DFT results

Mg3V2O8 in Cmce by r2SCAN+rVV10 (remark: without LO-TO splitting) → highest zone-center phonon 929 cm-1